ZnAl2SnO6 (P-3m1), +0.8% biaxial strain in the (0001) plane / vdW-DF2 / energy relative to the unstrained cell 1.414 meV/atom / mean in-plane stress, positive in tension 2.364 GPa
Mg3CdO4 (Cmmm) / HSE06 / calculated band gap 3.83 eV
GeSb4Se7 (P-3m1) / rVV10 / elastic constant C44 27.55 GPa / Poisson's ratio (Hill average) 0.248
In2Ga2N3Sb (R3m) / HSE06 / volume 17.2 Å³ per atom
KLiPdCl6 (P312), -2.4% biaxial strain in the (11-20) plane / r2SCAN+D3(BJ) / static permittivity 5.7
ordered K0.5Na0.5CuBr2 (I222) / r2SCAN / lowest optical phonon at the zone centre (negative if imaginary) 43.90 cm⁻¹ / mean electronic relative permittivity 3.225 / long-wavelength refractive index (mean over directions) 1.796
Cr3Si-type V3Ge, -1.5% uniaxial strain along [001] / HSE12s / lowest optical phonon at the zone centre (negative if imaginary) 113.2 cm⁻¹
BeHg4Te5 (I-4) / HSE06 / calculated band gap 0.66 eV